Compound  Symmetry  Functional  ΔHf [eV atom⁻¹]  experiment
LiCuAl2Te4  I-4  r2SCAN+rVV10  -0.60  -
AgCuAl2Te2Se2  C2  r2SCAN+rVV10  -0.53  -
rhombohedral lanthanum gallate  -  HSE06  -2.79  -
Rb3Au3Sb2  R-3m  r2SCAN  -0.55  -
Y5Co19P12  P-62m  r2SCAN  -0.83  -
Cd2SnGeP4  I-4  r2SCAN+rVV10  -0.16  -
monoclinic lutetium oxide  C2/m  r2SCAN  -3.82  Lu2O3 (Ia-3): formation enthalpy -1878.2 kJ/mol, or -3.8932 eV/atom (298.15 K)
BaMnV2O8  C2/m  r2SCAN+U  -2.50  -